DFT results

## InCuBaF7 in No. 15, temperature: 300
Boltzmann equation in PET-OMat, on a structure that the potential relaxed and DFT didn't results
mean relative phonon linewidth at room temperature (BTE, machine-learning potential): 5.21 %
κC/(κP + κC) at room temperature (phonon BTE, ML potential): 29.96 %
relative weight of the four-phonon channel in the scattering of phonons that carry heat, from MLIP-based Boltzmann transport at room temperature: 20.1 %
Λ at κ_cum/κL = 0.5 (MLP-based phonon BTE, 300 K): 6.5 nm